When the complex formed by nitrogen substituting for oxygen and nitrogen substituting for oxygen in anatase titania (charge -1, spin 1/2, about C1 symmetry, nucleus: O with 3 Ti at 1.93 to 1.99 Å, 2.76 Å from the atom with the most spin) is calculated with hybrid DFT (HSE06) (remark: this charge is never the stable one), the a_iso(¹⁷O) is -9.05 MHz, the A_dip(¹⁷O) (A∥ = A_iso + 2A_dip) is -5.12 MHz, the e²qQ/h for ¹⁷O is -1.07 MHz, the asymmetry parameter η is 0.61, the integrated spin magnetization in the atom's Voronoi volume is 0.031 electrons and the PAW-sphere s spin population of the atom is 0.001 electrons. When the complex formed by silver substituting for zinc and a missing zinc atom in wurtzite zinc(II) oxide (lowest-energy configuration for each charge state) is calculated with DD-r2SCAN (remark: not checked against measurements), the lowest eigenvalue of the elastic dipole tensor in charge state -2, with the Fermi level at the VBM (positive for lattice expansion) is 1.3 eV, the intermediate principal component of the defect elastic dipole in charge state -2, Fermi energy at the valence-band maximum, positive for a defect that expands the host is 5.9 eV and the largest eigenvalue of the defect force-dipole tensor at charge -2, with the Fermi level at the valence band edge (positive when the defect expands the lattice) is 8.5 eV. When SiF₃/Si-terminated NbSi₂(10-12) with an Cl precoverage of 5.2 nm⁻² (A = 1.53 nm²) is calculated with optB88-vdW//rev-vdW-DF2 (remark: the same calculation in rev-vdW-DF2 missed its lab check on clean surfaces), the ΔE_form with HF, SiH₄ and H₂ gases as the energy reference is -4.53 eV and the change in adsorption energy relative to the clean surface (positive = weaker binding) is 0.05 eV. We ran DFT (r2SCAN) on an In atom (bonded to 6 O; 3.36 Å from the defect) at an O vacancy holding two H (charge 0; as two H on metals; the missing O was bonded to 1 In and 2 Zn; nearest metals Zn at 2.0 Å, In at 2.0 Å, Zn at 2.3 Å, In at 3.2 Å and Ga at 3.5 Å) in a-InGaZnO (In:Ga:Zn = 3:1:2) (remark: such values missed their lab check, which had only other elements; a learned potential made the glass) and found that its quadrupole coupling constant C_Q of ¹¹⁵In is -110 MHz and its electric field gradient asymmetry parameter is 0.67. We ran RPBE on Mn replacing Ni at the Σ7 (321) symmetric tilt boundary about [-111] in CsCl-type NiAl (solute coverage of one atom per 0.92 nm²) (remark: not checked against measurements) and found that its Rice-Wang change in cleavage work per impurity atom (negative when embrittling), impurity left in place on cleavage is 0.11 eV. When an In atom (bonded to 6 O; 3.38 Å from the defect) at an O vacancy with one H 3.2 Å away (charge -1; as H on metal; the missing O was bonded to 4 In; the metals nearest to the vacant site are In at 1.8 Å, In at 1.8 Å, In at 2.4 Å, In at 3.8 Å and In at 3.8 Å) in amorphous oxide of In and Ga in the atomic ratio 3:1 is calculated with DFT (r2SCAN) (remark: such values missed their lab check, which had only other elements; a learned potential made the glass; metals trap two of the electrons, and in HSE06 such forms are almost never as stable as charge +1), the quadrupole coupling constant C_Q of ¹¹⁵In is -254 MHz and the electric field gradient asymmetry parameter is 0.28. We ran DFT (r2SCAN) on an ordered alloy with Zn substituting for 1 of 16 Mo atoms in molybdenum (Mo) in No. 229 (uncharged Mo₁₅Zn ordered cell, symmetry Pm-3m, pulled along [100] under uniaxial stress) and found that its true tensile stress σ at ε = 15% is 24.8 GPa. We ran HSE06+D3(BJ) on S_O near the a-HfO₂/monolayer WS₂ interface (at a depth of 3.0 Å in amorphous HfO₂ from interface 1, 3-fold coordinated by Hf) (remark: one site in one model; this method missed its lab check) and found that its A_iso(33S) of the atom with the highest spin population, q = +3 is 48.7 MHz. When wurtzite AlN with Mg on 16.7% of the cation sites and Si on 16.7% of the cation sites ((0001) film at 0% biaxial strain, one quasi-random Al32Mg8Si8N48 cell, lowest unconstrained path found for polarization reversal in 48 formula units) is calculated with r2SCAN+rVV10 (remark: not checked against measurements), the transition-state energy for polarization switching, relative to the initial polar state is 87.0 meV per formula unit. We ran DD-r2SCAN on Nᵢ diffusion in dicopper oxide (Cu₂O) in No. 224 (path: the lowest for long-range travel, charge +1) (remark: not checked against measurements) and found that its migration barrier E_m is 1.06 eV. We ran HSE06 ΔSCF on r2SCAN geometries on a Ga atom (neighbours O at 1.87, 1.92, 1.96 and 1.97 Å; H at 1.69 Å; nearest metal Zn at 2.77 Å; 1.69 Å from the defect) at an O vacancy holding two H (charge 0; as two H on metals; the missing O was bonded to 3 Ga; nearest metals Ga at 1.8 Å, Ga at 2.1 Å, Ga at 2.2 Å, Ga at 3.1 Å and Zn at 3.4 Å) in amorphous oxide of Ga and Zn in the atomic ratio 5:1 (remark: not checked against measurements; a learned potential made the glass) and found that its Ga 2p XPS binding energy shift vs. the mean over Ga atoms in the defect-free film is -0.05 eV. When an N atom (in C8H26HfN4; bonded to 2 C and Hf; one of 2 alike) of reacted Hf(NMe2)4 (turned into C8H26HfN4 (with H2 from the slab, on O)) on hydroxylated (001) surface of monoclinic ZrO₂ with 7.5 bridging OH groups per nm² (areal coverage of 0.93 per square nanometer) is calculated with HSE06 ΔSCF on r2SCAN+rVV10 geometries (remark: not checked against measurements; other products may be lower), the N 1s binding energy minus that of N bonded to 2 C and one Hf in Hf(NMe2)4 gas is -0.31 eV.